Simulation summary

r2SCAN+rVV10 gives SbI3Cl3F5 [P1] (remark: doubtful: it includes the strain energy of another functional's geometry) an E_mix (ref. SbI3Cl8 and SbI3F8, both P-1) of 49.17 meV atom⁻¹.